Simulation summary

DFT-LDA run on Hg₂SeTe (#24) (remark: doubtful: it includes the strain energy of another functional's geometry) finished: ΔE relative to the P4̄m2 ordered structure (33% unlike pairs) = -1.711 meV atom⁻¹